DFT results

amorphous InGaZnO4 containing an H_i defect, sample mean by DD-PBE0 (remark: a learned potential made the glass; the activation energy is too high, to judge by measurements) -> long-range migration barrier from the deepest site (charge +1) 1.41 eV
hydroxylated alpha-phase Al2O3 (0001) with 15.3 × 10¹⁴ bridging OH groups per cm², Al atom (in C2H6Al; bonded to 2 C, and to 2 O of the surface) of the adsorbed product of the step O-SiMe3* + AlMe3 → O-AlMe2* + SiMe4 (earlier: SiMe3(NMe2) binds at O-H and loses NMe2 as HNMe2), adsorption density 0.73 nm⁻² by r2SCAN ΔSCF on r2SCAN+rVV10 geometries (remark: its lab check passed, but had no case like this; the product may have lower forms) -> core-level Al 2p3/2 binding-energy shift (relative to the substrate's own line) -0.28 eV, initial-state part of the Al 2p3/2 shift (relative to the substrate's own line) -0.48 eV, final-state (screening) part of the Al 2p3/2 shift (relative to the substrate's own line) 0.20 eV
breakdown of Ir(CH2CHCH2)(CH2CHCH) already adsorbed on Al/Ir-terminated IrAl(110) into Ir(CH2CHCH2)* and CH2CHCH* by r2SCAN+rVV10//rev-vdW-DF2 (remark: this method puts whole depositions too far uphill) -> reaction energy (each species adsorbed separately) 0.96 eV
gaseous Sn(dmamp)⁻, triplet, rearranged, anion of: (1-dimethylamino-2-methyl-2-propoxo)tin by B2GP-PLYP-D3(BJ)//ωB97X-D3(BJ) (remark: the singlet is spin-contaminated, so the true gap is probably about twice this) -> electronic energy of the singlet relative to the triplet 0.21 eV
zincblende Al0.67Sc0.33N with 8.33% of the cations replaced by Ca and 8.33% of the anions by O, cell and ions relaxed to zero stress, single Al28Sc16Ca4N44O4 SQS cell by DFT-LDA (remark: not checked against measurements) -> lattice constant a 4.553 Å
amorphous In-Ga-Zn oxide (In:Ga:Zn = 1:1:4), Zn atom (bonded to 4 O; 3.54 Å from the defect) at interstitial H (charge +1; as a hydroxyl; nearest metals Zn at 2.3 Å, Zn at 2.5 Å, Zn at 2.5 Å, In at 2.6 Å and Ga at 2.7 Å) by DFT (r2SCAN) (remark: such values missed their lab check; a learned potential made the glass) -> quadrupole coupling C_Q of ⁶⁷Zn -21.4 MHz, field-gradient asymmetry η 0.83
elementary step SiIN(C(CH3)(NCH3))(CH3)* → SiN(C(CH3)(NCH3))(CH3)* + I* on CsCl-structured RuSi(110) with mixed Ru/Si termination by rev-vdW-DF2 (remark: not checked against measurements) -> reaction energy (each species adsorbed separately) 0.11 eV
clean (100)-oriented TiN surface, reaction C4H9S* → C4H9* + S* at a full inhibitor layer of butanethiol (bound by BuSH → C4H9S* + ½ H2; 5.6 per nm²), simulation cell cross-section 1.78 nm² by transition-state theory on rev-vdW-DF2//r2SCAN+rVV10 (remark: r2SCAN+rVV10 missed its lab check on layers' densities and losses) -> log10 of the rate constant of the forward reaction in s⁻¹ (250 °C) -9.6